| Compound | Space group | Case | Method | Mean distance to the nearest neighbour [Å] | Distance between the film's outermost nuclei [Å] | Shortest distance between two atoms [Å] |
|---|---|---|---|---|---|---|
| palladium bismuth antimonide Pd$_2$BiSb | P$\bar{6}$m2 | (11$\bar{2}$0) surface plane, 8.4 Å film | DFT (PBE) | 2.722 | 6.445 | 2.657 |
| hafnium titanium nitride Hf$_2$TiN$_3$ | I4/mmm | (110) surface plane, 6.7 Å film | DFT (PBE) | 2.148 | 4.625 | 2.011 |